Calculated properties

Calculations on AgF₆Sb (Fm3̄m) with DFT-PBEsol yield a mean electron mass of 0.57 electron masses.